{"formula": "diffusion of Ta along the Σ9 (221)[1-10] symmetric tilt grain boundary of fcc Rh", "xc": "DFT (PBEsol)", "remark": "the same calculation in r2SCAN missed its lab check", "solute segregation energy from the preferred site in bulk rhodium (negative for binding) [eV]": -0.22}